Computed values

HF on the Al-terminated (110) surface of Al3Ta precovered with 17.2 F/nm², slab cell with a surface area of 1.4 nm² | rev-vdW-DF2 (remark: the surface itself rearranges; the layer rearranges into a lower form than its reference; the layer has a lower arrangement that the search missed; may include a further rebuilding of the surface; the layer is metastable) | minimum bond length from adsorbed-species fluorine to surface aluminum 1.98 Å | intra-adsorbate F–H bond length 1.02 Å